DFT results

Task: estimate the r²SCAN result for Th diffusion along the coincidence interface of Ir(111) with Al-terminated α-Al2O3(0001) (matched at 3:1 surface cells, rotated by 30°, Al2O3 strained by -1.1% and -1.1%) (remark: this method missed its lab check; an idealized interface; the cell's two interfaces act on each other across the thin layer).
Answer: migration barrier of the pair of substitutional Th and a vacancy on Ir sites (along [-101]) 2.87 eV and migration barrier of the pair of substitutional Th and a vacancy on Ir sites (along [1-21]) 2.87 eV